At the r²SCAN+rVV10 level, a freestanding (111)-oriented HfO2 thin film 3 cation layers thick, cut from the ferroelectric orthorhombic Pca2_1 phase (polar axis c, in-plane lattice relaxed, with areas as cut, bare) (remark: not checked against measurements; includes the effect of the field from its faces' net charge) shows an energy gained by relaxing the in-plane lattice of 35.6 meV per cation.